Crystal  Symmetry  Case  Theory  Result  experiment
rhombohedral Zr₃N₄  R3̄m  -  r2SCAN  bulk elastic modulus 214 GPa  Zr3N4 (cubic (c-Zr3N4), I-43d): bulk modulus = 219 GPa
tetragonal SrMgIn₃  I4̄m2  -  r2SCAN  formation energy from the elements -0.44 eV per atom  -
monoclinic Ca₂MgNpO₆  P2₁/c  -  r2SCAN+U  average Ca Bader charge 1.60 e; average Mg Bader charge 1.76 e; average Np Bader charge 2.76 e; average O Bader charge -1.29 e  -
monoclinic CsAgVBr₆  C2  -  r2SCAN+U+rVV10  m_e*[010] 4.9 m_e; electron effective mass along a 25 m_e  -
orthorhombic VTe₃  Cmcm  -  r2SCAN+rVV10  ρλ along the worst axis 103 ×10⁻¹⁶ Ω m²  -
orthorhombic Pd₈GaSn₂  Immm  -  r2SCAN  imaginary part of the interband dielectric function at 0.5 eV 73; imaginary part of the interband dielectric function at 0.75 eV 35; imaginary part of the interband dielectric function at 1 eV 24; imaginary part of the interband dielectric function at 1.25 eV 20; imaginary part of the interband dielectric function at 1.5 eV 18; imaginary part of the interband dielectric function at 2 eV 14  -
rhombohedral Cs₂PbNb₆Cl₁₈  R3̄  -  r2SCAN+rVV10  principal component of the electric field gradient at the niobium site -8.42 ×10²¹ V/m²; (V_xx − V_yy)/V_zz at the Nb site 0.01; Nb quadrupolar coupling magnitude 65.2 MHz; highest pure quadrupole resonance frequency of niobium 10.9 MHz  -
hexagonal Y₃FeIn₂Al₃  P6̄2m  -  r2SCAN  largest sphere-integrated spin magnetic moment 2.41 μ_B  -
rhombohedral Ag₂CuBrCl₃  R3̄m  -  r2SCAN+U  atomic volume 22.8 Å³/atom  -
orthorhombic Mg₃Ir₄Ga₄  Immm  193Ir Mössbauer parameters  r2SCAN  average isomer shift relative to Ir metal 0.28 mm/s  -
orthorhombic SiSeS  Ima2  -  r2SCAN+rVV10 shifted to the HSE06 gap  refractive index n along [100] at λ = 589 nm 2.39; n_b(589 nm) 2.16; c-axis refractive index at 589 nm 2.16  -
Rb3ScAs2  Ibam  -  r2SCAN+rVV10  energy offset between the first and second valence bands 0.44 eV  -